Computed values

Au4Al (I4/m), (001) surface, 9.5 Å film; DFT (r2SCAN); mean nearest-neighbour distance: 2.562 Å; film thickness (nucleus to nucleus): 7.480 Å; minimum interatomic distance: 2.530 Å
C1 Hf1 Sb1 Zr1 (11-20) (P-3m1), 5.1 Å thick layer; DFT (r2SCAN); mean nearest-neighbour distance: 2.372 Å; film thickness (nucleus to nucleus): 4.118 Å; minimum interatomic distance: 2.154 Å
Ta-Pt-Ni compound Ta2Pt4Ni3 (C2/m), (001) facet, 15.1 Å thick layer; DFT (r2SCAN); mean nearest-neighbour distance: 2.604 Å; film thickness (nucleus to nucleus): 14.06 Å; minimum interatomic distance: 2.547 Å
Pb3SSeTe (C2/m), (100) surface, 6.5 Å film; hybrid DFT (HSE06); mean nearest-neighbour distance: 2.804 Å; film thickness (nucleus to nucleus): 4.665 Å; minimum interatomic distance: 2.527 Å
CoNiAl6 (R3m), (11-20) surface, 5.5 Å film; DFT (r2SCAN); mean nearest-neighbour distance: 2.562 Å; film thickness (nucleus to nucleus): 4.238 Å; minimum interatomic distance: 2.325 Å
YAuSi (yttrium gold silicide) (P-62m), (10-10) facet, 6.0 Å thick layer; DFT (r2SCAN); mean nearest-neighbour distance: 2.700 Å; film thickness (nucleus to nucleus): 4.860 Å; minimum interatomic distance: 2.577 Å
MgScNi (P4/mmm), (110) surface, 4.5 Å film; DFT (r2SCAN); mean nearest-neighbour distance: 2.563 Å; film thickness (nucleus to nucleus): 2.897 Å; minimum interatomic distance: 2.433 Å
Zn2Al3 (P-3m1), (11-20) surface, 9.8 Å film; DFT (r2SCAN); mean nearest-neighbour distance: 2.707 Å; film thickness (nucleus to nucleus): 8.360 Å; minimum interatomic distance: 2.657 Å
VW4Si3 (vanadium tungsten silicide) (I4/mcm), (101) facet, 10.7 Å thick layer; DFT (r2SCAN); mean nearest-neighbour distance: 2.507 Å; film thickness (nucleus to nucleus): 9.405 Å; minimum interatomic distance: 2.441 Å
Er1 I1 Se1 (Pmmn), two-dimensional (2D) nanosheet, 2L; rVV10 (remark: not the ground state); mean nearest-neighbour distance: 2.912 Å; separation of the outermost nuclei along the surface normal: 15.33 Å; mean layer spacing: 8.708 Å
La2PdGa (P4/mmm), (110) surface, 12.9 Å film; DFT (r2SCAN); mean nearest-neighbour distance: 3.032 Å; film thickness (nucleus to nucleus): 10.57 Å; minimum interatomic distance: 2.922 Å
Pt-Zn compound PtZn3 (I4/mmm), (100) facet, 3.8 Å thick layer; DFT (r2SCAN); mean nearest-neighbour distance: 2.537 Å; film thickness (nucleus to nucleus): 4.507 Å; minimum interatomic distance: 2.494 Å